## HfSnSiGeO₈ (I4̄m2, No. 119)
PBE results
me*: 0.35 m_e